DFT results

- SiBr2(OH)2 + H2O → SiBr(OH)3 + HBr protolysis transition state in the gas phase, on the singlet surface: ωB97X-D3(BJ) H-Br distance (forming bond) 1.94 Å, H-Br Mayer bond order (forming bond) 0.31
- gas-phase adduct of ScBr2Cl with HCl preceding protonolysis to ScBrCl2 and HBr, spin singlet: ωB97X-D3(BJ) H-Br distance (bond that the reaction forms) 2.77 Å, H-Br Mayer bond order (bond that the reaction forms) 0.03